First-principles data

r2SCAN meta-GGA run on TiPtAl in P63/mmc finished: principal EFG component V_zz at the Pt site = 8.14 ×10²¹ V/m², EFG asymmetry (Pt) = 0.02
r2SCAN meta-GGA run on monoclinic Sr₅AuP in P2₁/m, monoclinic finished: principal EFG component V_zz at the Au site = -16.6 ×10²¹ V/m², EFG asymmetry (Au) = 0.34, absolute value of the nuclear quadrupole coupling constant of gold = 220 MHz, highest Au NQR frequency = 112 MHz
r2SCAN meta-GGA run on hexagonal NbPtAl in P6₃/mmc, hexagonal finished: principal EFG component V_zz at the Pt site = 9.77 ×10²¹ V/m², EFG asymmetry (Pt) = 0.00
r²SCAN+rVV10 run on La6Au2NS in P21/c finished: principal EFG component V_zz at the Au site = 16.2 ×10²¹ V/m², EFG asymmetry (Au) = 0.46, absolute value of the nuclear quadrupole coupling constant of gold = 214 MHz, highest Au NQR frequency = 111 MHz